Simulation summary

According to PBE, the gold Σ = 11 (113) coincidence-site-lattice boundary containing hafnium has a grain boundary formation energy of 0.033 J/m², a work of separation (WoS) of 1.77 J/m², an E_seg (weakest-bound solute) of -0.250 eV and an expansion normal to the grain boundary of 0.562 angstrom.
According to our DFT code (PBE), Al Σ11(113) with H has a grain boundary formation energy of 0.123 J/m², a work of separation (WoS) of 1.51 J/m², an E_seg (weakest-bound solute) of -0.284 eV and an expansion normal to the grain boundary of 0.302 angstrom.
According to VASP (PBEsol), the silver Σ = 11 (113) coincidence-site-lattice boundary containing zirconium has a grain boundary formation energy of 0.222 J/m², a work of separation (WoS) of 2.20 J/m², an E_seg (weakest-bound solute) of -0.076 eV and an expansion normal to the grain boundary of 0.586 angstrom.
At the PBE level, a Σ7(213̄0) zirconium bicrystal with two Cu impurity atoms at the interface shows a grain boundary formation energy of -0.143 J/m², a solute segregation energy ΔE_seg of -0.982 eV per solute, an E_seg (weakest-bound solute) of -1.14 eV and an expansion normal to the grain boundary of 0.636 angstrom.
According to VASP (PBEsol), Mo Σ5(310) with B and P has a grain boundary formation energy of -1.14 J/m², an embrittling potency of -0.077 eV per solute and an expansion normal to the grain boundary of 0.639 angstrom.
At the DFT code (PBE) level, the yttrium-decorated Σ5(310) boundary of platinum shows a grain boundary formation energy of -0.430 J/m², a solute segregation energy ΔE_seg of -2.04 eV per solute, an embrittling potency of -1.43 eV per solute and an E_seg (weakest-bound solute) of -2.04 eV.
At the PBE level, Al Σ5(210) GB + 2Co shows a grain boundary formation energy of -0.479 J/m², a work of separation (WoS) of 2.05 J/m², a solute segregation energy ΔE_seg of -1.16 eV per solute and an E_seg (weakest-bound solute) of -1.32 eV.
At the VASP (PBEsol) level, Al Σ11(113) with C and N shows a grain boundary formation energy of -0.187 J/m², a solute segregation energy ΔE_seg of -0.429 eV per solute and an expansion normal to the grain boundary of 0.394 angstrom.
At the PBE level, W Σ5(310) GB + 2B shows a grain boundary formation energy of -2.16 J/m², an E_seg (weakest-bound solute) of -4.31 eV and an expansion normal to the grain boundary of 0.463 angstrom.
According to PBE, Mo Σ5(310) with B has a grain boundary formation energy of -0.107 J/m², an E_seg (weakest-bound solute) of -3.55 eV and an expansion normal to the grain boundary of 0.387 angstrom.
At the PBE level, the Σ5(310) grain boundary in niobium with co-segregated boron and carbon shows a grain boundary formation energy of -0.562 J/m², a solute segregation energy ΔE_seg of -1.87 eV per solute, an embrittling potency of -1.27 eV per solute and an E_seg (weakest-bound solute) of -1.29 eV.
At the DFT code (PBE) level, the nickel-decorated Σ5(210) boundary of aluminum shows a grain boundary formation energy of 0.198 J/m², a work of separation (WoS) of 1.82 J/m², an E_seg (weakest-bound solute) of -0.731 eV and an expansion normal to the grain boundary of 0.633 angstrom.
According to PBE, Zr Σ7(21-30) with Au and Pd has a grain boundary formation energy of -0.047 J/m², a solute segregation energy ΔE_seg of -0.849 eV per solute, an E_seg (weakest-bound solute) of -0.879 eV and an expansion normal to the grain boundary of 0.770 angstrom.
According to PBE, Co Σ5(310) with B and Ta has a grain boundary formation energy of -0.906 J/m², a work of separation (WoS) of 5.25 J/m², an E_seg (weakest-bound solute) of -1.13 eV and an expansion normal to the grain boundary of 1.09 angstrom.
According to our DFT code (PBE), Ti Σ7(21-30) with Ru has a grain boundary formation energy of 0.158 J/m², a solute segregation energy ΔE_seg of -1.07 eV per solute, an E_seg (weakest-bound solute) of -1.07 eV and an expansion normal to the grain boundary of 0.411 angstrom.
According to PBE, the Σ7(213̄0) grain boundary in titanium with segregated platinum has a grain boundary formation energy of 0.386 J/m², a solute segregation energy ΔE_seg of -0.558 eV per solute, an E_seg (weakest-bound solute) of -0.558 eV and an expansion normal to the grain boundary of 0.486 angstrom.
At the DFT code (PBE) level, the Σ5(310) grain boundary in molybdenum with co-segregated boron and oxygen shows a grain boundary formation energy of -1.24 J/m², an embrittling potency of 0.655 eV per solute and an expansion normal to the grain boundary of 0.534 angstrom.
According to our DFT code (PBE), the Σ5(210) grain boundary in tungsten with co-segregated boron and carbon has a grain boundary formation energy of -2.33 J/m², an embrittling potency of -0.409 eV per solute and an expansion normal to the grain boundary of 0.717 angstrom.
At the DFT code (PBE) level, Ti Σ7(21-30) with two Re shows a grain boundary formation energy of -0.391 J/m², a work of separation (WoS) of 3.76 J/m² and a solute segregation energy ΔE_seg of -1.15 eV per solute.
According to PBE, the Σ5(210) grain boundary in copper with co-segregated boron and niobium has a grain boundary formation energy of -0.928 J/m², a work of separation (WoS) of 2.98 J/m², an E_seg (weakest-bound solute) of -2.06 eV and an expansion normal to the grain boundary of 0.951 angstrom.
According to PBE, the tantalum-decorated Σ5(310) boundary of cobalt has a grain boundary formation energy of 0.340 J/m², a solute segregation energy ΔE_seg of -1.12 eV per solute, an embrittling potency of -0.921 eV per solute and an E_seg (weakest-bound solute) of -1.12 eV.
According to our DFT code (PBE), W Σ5(310) with two C has a grain boundary formation energy of -0.422 J/m², an embrittling potency of 0.481 eV per solute and an expansion normal to the grain boundary of 0.426 angstrom.
At the spin-polarised PBE level, Fe Σ5(210) with P and Y shows a grain boundary formation energy of -1.03 J/m², a solute segregation energy ΔE_seg of -1.51 eV per solute, an E_seg (weakest-bound solute) of -1.00 eV and an expansion normal to the grain boundary of 2.06 angstrom.
At the PBE level, the platinum Σ = 11 (113) coincidence-site-lattice boundary containing boron shows a grain boundary formation energy of 0.055 J/m², an E_seg (weakest-bound solute) of -0.673 eV and an expansion normal to the grain boundary of 0.307 angstrom.
According to PBE, Al Σ5(310) with Y has a grain boundary formation energy of -0.417 J/m², a work of separation (WoS) of 2.06 J/m², a solute segregation energy ΔE_seg of -1.41 eV per solute and an E_seg (weakest-bound solute) of -1.41 eV.
According to our DFT code (PBE), the palladium Σ = 11 (113) coincidence-site-lattice boundary containing boron has a grain boundary formation energy of 0.104 J/m², a solute segregation energy ΔE_seg of -0.488 eV per solute, an E_seg (weakest-bound solute) of -0.488 eV and an expansion normal to the grain boundary of 0.260 angstrom.
At the DFT code (PBE) level, the Σ5(210) grain boundary in tungsten with co-segregated boron and hydrogen shows a grain boundary formation energy of -1.26 J/m², an embrittling potency of -0.152 eV per solute and an expansion normal to the grain boundary of 0.558 angstrom.
At the DFT code (PBE) level, W Σ5(310) with B and Be shows a grain boundary formation energy of -1.06 J/m², an embrittling potency of -0.699 eV per solute and an expansion normal to the grain boundary of 0.505 angstrom.
According to our DFT code (PBE), the gold Σ = 11 (113) coincidence-site-lattice boundary containing beryllium has a grain boundary formation energy of -0.116 J/m², a work of separation (WoS) of 1.74 J/m², an E_seg (weakest-bound solute) of -0.552 eV and an expansion normal to the grain boundary of 0.253 angstrom.
At the PBE level, the bismuth-decorated Σ5(310) boundary of platinum shows a grain boundary formation energy of -0.297 J/m², a solute segregation energy ΔE_seg of -1.86 eV per solute and an E_seg (weakest-bound solute) of -1.86 eV.
According to VASP (PBEsol), the Σ5(310) grain boundary in molybdenum with co-segregated boron and carbon has a grain boundary formation energy of -1.78 J/m², a work of separation (WoS) of 5.83 J/m² and an expansion normal to the grain boundary of 0.461 angstrom.
At the DFT code (PBE) level, the Σ5(310) grain boundary in aluminum with co-segregated calcium and copper shows a grain boundary formation energy of -0.565 J/m², a solute segregation energy ΔE_seg of -0.847 eV per solute and an expansion normal to the grain boundary of 1.68 angstrom.